First-principles data

compound & symmetry & system & theory & remark & result \\
\hline
TlMnVBr6 & No. 149 & neutral H interstitial defect, 27-site supercell, all Δμ = 0 relative to the elemental phases & DFT-LDA & doubtful: it includes the strain energy of another functional's geometry & formation enthalpy 0.76 eV \\
La2AgSi3 & No. 69 & neutral Ag antisite on the Si site (site 2 of 2), supercell of 24 atoms & r²SCAN & - & mean outward relaxation of the nearest neighbours around the defect 0.093 Å; maximum displacement of a host atom from its unrelaxed position 0.127 Å \\